Compound; System; Method; Remark; Energy change on adsorption of the intact molecule (negative if bound) [eV]
OH-terminated amorphous HfO₂ (6.7 OH nm⁻²); "tetrakis(dimethylamido)hafnium adsorbed on a full inhibitor layer of isopropanol (bound by iPrOH + OH* → C3H7O* + H2O; 5.0 per nm²), less one molecule per cell,, 1.19 nm² cell"; ωB97M-V//r²SCAN+rVV10; "not checked against measurements; one patch of a glass that a learned potential made"; -0.81
α-cristobalite SiO₂(101) surface with 4.9 NH₂ groups per nm²; tetrakis(ethylmethylamido)hafnium adsorbed, 1.63 nm² cell; HSE06-D3(BJ)//r²SCAN+rVV10; "not checked against measurements; the slab has a lower form; the surface is metastable, as it has a lower form"; -0.96
pristine Cu(111); "bis(ethylcyclopentadienyl)ruthenium adsorbed on a full inhibitor layer of 1,2,4-triazole (bound by triazole → C2H2N3* + ½ H2; 5.4 per nm²), less one molecule per cell,, 1.48 nm² cell"; r²SCAN+rVV10; not checked against measurements; -0.76
Si(100)-(2×1), with one H on each dimer atom, carrying the product of Si-H* + MoCp2H2 → Si-MoH2(C5H5)* + CpH; H2 adsorbed, 1.18 nm² cell; r²SCAN+rVV10; "not checked against measurements; the precursor's own reaction is doubtful"; -0.03
bare TiN(100); "tricarbonyl(cycloheptatriene)molybdenum adsorbed on a full inhibitor layer of trimethoxy(propyl)silane (bound by Si(nPr)(OMe)3 → SiC5H13O2* + CH3O*; 1.7 per nm²), less one molecule per cell,, 1.78 nm² cell"; rev-vdW-DF2//r²SCAN+rVV10; not checked against measurements; -1.40
Si₀.₅Ge₀.₅(100) carrying OH on the Si and H on the Ge of each dimer, alternately on either side of the row; "tricarbonyl(trimethylenemethane)ruthenium adsorbed on a full inhibitor layer of (dimethylamino)trimethylsilane (bound by SiMe3(NMe2) + H* → SiC3H9* + C2H7N; 3.3 per nm²), less one molecule per cell,, 1.22 nm² cell"; rev-vdW-DF2//r²SCAN+rVV10; "not checked against measurements; one random arrangement of the alloy"; -0.46
OH-terminated amorphous Al₂O₃ (7.2 OH nm⁻²); "H2 adsorbed on a full inhibitor layer of (dimethylamino)dimethyl(octyl)silane (bound by SiMe2(nOct)(NMe2) + H* → SiC10H23* + C2H7N; 2.7 per nm²), 1.11 nm² cell"; optB88-vdW//r²SCAN+rVV10; "r2SCAN+rVV10 missed its lab check on layers' densities and losses; includes a surface proton's move; one patch of a glass that a learned potential made; the slab has a lower form"; -0.17
4H-SiC(0001) surface with one OH group bonded to each topmost Si; (cyclopentadienyl)tris(dimethylamido)hafnium adsorbed, 0.98 nm² cell; ωB97M-V//r²SCAN+rVV10; "not checked against measurements; on the hexagonally stacked one of this polytype's two terraces"; -0.88
a-Si₃N₄ surface bearing 4.3 NH₂ groups and 4.3 NH groups per nm²; "H2O adsorbed on a full inhibitor layer of 2,2,6,6-tetramethyl-3,5-heptanedione (enol) (bound by Hthd + NH2* → C11H19O2* + NH3; 1.7 per nm²), 1.16 nm² cell"; optB88-vdW//r²SCAN+rVV10; "r2SCAN+rVV10 missed its lab check on layers' densities and losses; one patch of a glass that a learned potential made; the slab has a lower form"; -0.35
pristine Ru(0001); "tricarbonyl(trimethylenemethane)ruthenium adsorbed on a full inhibitor layer of (dimethylamino)dimethyl(octyl)silane (bound by SiMe2(nOct)(NMe2) → SiC12H28N* + ½ H2; 1.9 per nm²), 1.57 nm² cell"; r²SCAN+rVV10; "not checked against measurements; it binds more strongly between the inhibitors"; -1.01
pristine W(110); "Mo(CO)6 adsorbed on a full inhibitor layer of 1-octanethiol (bound by OctSH → C8H17S* + ½ H2; 6.1 per nm²), less one molecule per cell,, 1.48 nm² cell"; optB88-vdW//r²SCAN+rVV10; not checked against measurements; -0.39
amorphous WO3 with 4.1 OH per nm² (a model of tungsten's native oxide), carrying the product of O-H* + Mo(cht)(CO)3 → O-Mo(CO)3(cht·H)*; H2 adsorbed, 1.46 nm² cell; rev-vdW-DF2//r²SCAN+rVV10; "not checked against measurements; one patch of a glass that a learned potential made; the precursor's own reaction is doubtful"; -0.10
wurtzite CoO(0001) with 5.7 bridging OH per nm² (a model of cobalt's native oxide); dicarbonyl(cyclopentadienyl)(ethyl)ruthenium adsorbed, 1.40 nm² cell; r²SCAN+rVV10; not checked against measurements; -0.87
Mo(110), with half a layer of O in threefold hollows (2×1); "MoCl5 adsorbed on a full inhibitor layer of aniline (bound by aniline → C6H6N* + ½ H2; 3.9 per nm²), less one molecule per cell,, 1.82 nm² cell"; r²SCAN+rVV10; "not checked against measurements; the adsorbed precursor is ionized, so this holds only at about one per cell"; -1.36
hydroxylated monoclinic ZrO2(-111), with 4.5 bridging OH per nm²; "tetrakis(dimethylamido)hafnium adsorbed on a full inhibitor layer of acetylacetone (enol) (bound by Hacac + OH* → C5H7O2* + H2O; 3.0 per nm²), less one molecule per cell,, 1.33 nm² cell"; optB88-vdW//r²SCAN+rVV10; "not checked against measurements; the reference layer relaxed to a lower form"; -1.28
pristine Co(0001); tetrakis(ethylmethylamido)hafnium adsorbed, 1.47 nm² cell; optB88-vdW//r²SCAN+rVV10; not checked against measurements; -2.28